DFT results

Formula  Symmetry  Case  Functional  Result
MnRu2Sb  Fm-3m  Cr substituting for Mn, 1 in 8  DFT (PBEsol)  lattice constant a 6.162 Å; mean distance from the doped site to its 8 nearest neighbours 2.640 Å; change in volume per atom 0.061 %
In2GaTeSe2  P3m1  -  PET-OMat-S+D3(BJ) (machine-learned potential)  shear modulus (Hill average) 15.01 GPa; Young's modulus (Hill average) 38.16 GPa; elastic constant C11 64.61 GPa; elastic constant C12 21.39 GPa; elastic constant C13 13.09 GPa; elastic constant C33 37.59 GPa